Computed values

compound & space group & system & theory & remark & bulk modulus [GPa] & experiment \\
\hline
SrBeS4 & P21/c & - & PET-MAD-S 1.6 (machine-learned potential) & doubtful: it relaxed to a cell whose proportions differ from the given one's by over 8% & 32 & - \\
VC & Fm-3m & cell parameters taken from TaC & PET-OMat-S (machine-learned potential) & - & 116 & - \\
half-Heusler MgCuBi & F-43m & - & PBEsol & - & 65 & - \\
Pd & - & - & r²SCAN & - & 186 & bulk modulus 189 GPa (isothermal) \\
MgCdHg3Te5 & Imm2 & - & PET-OMat-S (machine-learned potential) & - & 33 & - \\
TiWCo4 & R-3m & - & MACE-MPA-0 (machine-learned potential) & - & 197 & - \\
HfSiO4 & F-43m & - & SevenNet-0 (machine-learned potential) & - & 116 & - \\
HfWC2 & P4/mmm & on the lattice of HfTaC2 & PET-MAD-S 1.6 (machine-learned potential) & - & 228 & - \\